Computed values

monoclinic C6H14N8NiO2 [P21/c, no. 14] by r2SCAN+rVV10 → m_e* 1.56 m0